Formula  Symmetry  Case  Method  Result  experimental value
RbZnSb  P4/nmm  -  r2SCAN+rVV10  ρ 4.98 g/cm³; E_compound − E_competing phases 50 meV/atom; cohesive energy 2.21 eV/atom; D(EF) 0.14 per eV per atom  -
CuMgMo2N3  Pm  -  r²SCAN  ρ 7.51 g/cm³; E_compound − E_competing phases 59 meV/atom; cohesive energy 5.17 eV/atom; D(EF) 0.15 per eV per atom  -
In2Ta2O5  P21/c  spin polarisation off  r²SCAN  E_form -2.29 eV/atom  -
ZnV2O4  I41/a  -  r2SCAN+U  magnetic moment per atom 0.00 μ_B/atom  -
AgCuAl2S4  I-4  -  r²SCAN  E_form -0.93 eV/atom  -
Y2PdAs2  P63/mmc  (10-10) slab  r²SCAN  γ_surf 1.24 J m-2  -
MnTaNb2S6  C2221  -  r2SCAN+rVV10  ρ 5.55 g/cm³; E_compound − E_competing phases 33 meV/atom; cohesive energy 5.67 eV/atom; D(EF) 0.35 per eV per atom  -
BaPd3Si5  P63mc  -  r²SCAN  mean atomic volume 18.0 Å^3/atom  -
Co3Ru4Al  Im-3m  double counting: fixed, bands: pbesol, kelvin: 600  PBEsol+DMFT at 600 K with a fixed double counting  minimum of the magnetic-ion character at the VBM and at the CBM (DMFT, 0 if gapless or if the gap is set by a wide band) 0.00 %  -
Al2VO4  Pmmn  -  HSE  magnetic moment per atom 0.00 μ_B/atom  -
YNbO3  Pnma  -  r²SCAN  largest site-resolved magnetic moment 0.68 Bohr magnetons; net magnetization 0.00 T; energy advantage of parallel spin alignment over the best alternative arrangement -120 meV per magnetic atom  -
MgGa2TiO6  P2/c  -  r2SCAN+rVV10  ρ 4.91 g/cm³; E_compound − E_competing phases 16 meV/atom; cohesive energy 5.70 eV/atom  -
Co3Sn3As4  C2/c  -  r2SCAN+rVV10  calculated electronic band gap 0.00 eV  -
Fe2AsSe3  Pm  -  r²SCAN  shear elastic modulus 93 GPa; modulus of elasticity in tension 221 GPa  -
YBiCoO6  P21/c  -  r2SCAN+U+rVV10  largest site-resolved magnetic moment 2.99 Bohr magnetons; net magnetization 0.00 T; energy advantage of parallel spin alignment over the best alternative arrangement -66 meV per magnetic atom  -
Fe3Sb2  C2/m  -  r2SCAN+rVV10  E_form 0.04 eV/atom  -
BaY2WTe6  Pm  -  r²SCAN  ρ 5.81 g/cm³; E_compound − E_competing phases 82 meV/atom; cohesive energy 4.44 eV/atom; D(EF) 0.20 per eV per atom  -
Al2O3  Amm2  -  r²SCAN  E_form -3.23 eV/atom  Al2O3 (α, R-3c): formation enthalpy = -1678.5 kJ/mol
CeScCdH7  P-1  -  r2SCAN+rVV10  ρ 4.87 g/cm³; E_compound − E_competing phases 78 meV/atom; cohesive energy 3.06 eV/atom; D(EF) 0.10 per eV per atom  -
BaSrNi2O4  I4/mmm  (001) slab  r²SCAN  γ_surf 0.85 J m-2  -
PdScTe3  Cm  -  r2SCAN+rVV10  mean atomic volume 26.5 Å^3/atom  -
NiAlGe2  Pnma  -  r²SCAN  magnetic moment per atom 0.00 μ_B/atom  -
LuMoGe  Pnma  -  r²SCAN  D(EF) 0.41 per eV per atom  -
AuSnBO4  P1  -  r2SCAN+rVV10  magnetic moment per atom 0.00 μ_B/atom  -
HoFeC2  Amm2  -  r²SCAN  mean atomic volume 12.1 Å^3/atom  -
Mo2Be17  P63/mmc  -  HSE  bulk modulus K at the HSE06 level 153 GPa; elastic shear modulus μ at the HSE06 level 165 GPa; Young's modulus calculated with HSE06 365 GPa  -
PoO2  Fm-3m  -  r²SCAN  shear elastic modulus 83.3 GPa; modulus of elasticity in tension 217 GPa  -
In3Te4Br  Cm  -  HSE  calculated smallest direct gap 1.27 eV  -
MgSc2HfSe6  R3  no spin  r2SCAN+rVV10  E_form -1.74 eV/atom  -
Cu3SF  Pbcm  -  HSE06+D3  mean atomic volume 13.2 Å^3/atom  -
YZrAsS5  P-1  -  r2SCAN+rVV10  mean atomic volume 24.1 Å^3/atom  -
Ta3Pt4C  P4/nmm  -  r²SCAN  magnetic moment per atom 0.00 μ_B/atom  -